| compound | space group | case | theory | energy to exchange two nearby atoms [eV] |
|---|---|---|---|---|
| Sb16Se21S3 | P-1 | S and Se on each other's sites, charge: 0 | r2SCAN+rVV10 | -0.02 |